DFT results

Calculations on HfZr2TaSe8 (space group P2/m) with PBE+D3(BJ) yield a mean density of states in a window of roughly ±0.4 eV centred on E<sub>F</sub> of 0.283 states/eV per atom.

Calculations on Co<sub>2</sub>CuAl (space group No. 123) with EAM (force field) yield a bulk modulus K of 112 GPa.

With PBEsol, we obtain for a sheet of GePH<sub>6</sub>F an effective mass of electrons of 0.48 m_0.

With WC, we obtain for lime (calcium oxide) (P = 12 GPa) a computed min. direct gap of 3.811 eV. Experiment gives CaO (NaCl type, Fm-3m) at ambient pressure a smallest direct gap of 6.88 eV (single crystal, 2 K, direct gap at X point).